First-principles data

Crystal; Symmetry; System; Method; Remark; Result
ZrWN2; Pnma; -; r²SCAN, harmonic; -; "min ω_opt(Γ) (r2SCAN, < 0 if imaginary) 97 cm^-1; max. phonon frequency at q = 0 (r2SCAN, without NAC) 676 cm^-1; softest cell-doubling zone-boundary phonon in r2SCAN (imaginary frequencies given as negative) 45 cm^-1; r2SCAN imaginary soft-mode frequency (most negative value, 0 if none) 0 cm^-1; highest frequency in the r²SCAN phonon dispersion 679 cm^-1; mean vibrational frequency from the r²SCAN functional 348 cm^-1"
ordered CuSn1.5Si0.5N2; Cm; -; r²SCAN+rVV10; -; net spin moment 0.00 μ_B/atom
molybdenum(V) sulfide; R-3m; -; r²SCAN+rVV10; the magnetic order is undecided; net spin moment 0.03 μ_B/atom
VCr3Al2; P4mm; element: Al, hole: whole; r²SCAN, with a whole hole; -; absorption cross-section at the first Al K-edge peak with a full core hole 0.244 Mb
Li5Sc6Cu6BeGa4Al; P1; -; r2SCAN; -; bulk modulus B 86 GPa
Y2Co5Cu2; R-3m; -; r2SCAN; -; formation energy from the elements -0.10 eV/atom
Ru3Ir; P63/mmc; -; r2SCAN; -; formation energy from the elements -0.01 eV/atom
FeMoO3; C2/m; -; r²SCANh; -; atomic volume 11.3 Å³ per atom